Computed values

Q: What does r2SCAN give for Li2CdSe2 (R3m)?
A: The inverse polar-phonon emission rate of hot electrons is 14.7 fs, the rate of energy dissipation of a hot electron by POP scattering is 1.920 eV/ps, the hot-carrier effective mass for electrons is 0.200 m_e, the mean time between polar-phonon emission events for a hot hole is 6.6 fs, the hot-hole −dE/dt from polar LO-phonon emission is 4.290 eV/ps and the hot-hole effective mass mh* is 1.134 m_e.

Q: What does r2SCAN give for MgCdSn2P4 (#82)?
A: The inverse polar-phonon emission rate of hot electrons is 58.7 fs, the rate of energy dissipation of a hot electron by POP scattering is 0.577 eV/ps, the hot-carrier effective mass for electrons is 0.154 m_e, the mean time between polar-phonon emission events for a hot hole is 28.4 fs, the hot-hole −dE/dt from polar LO-phonon emission is 1.191 eV/ps and the hot-hole effective mass mh* is 0.740 m_e.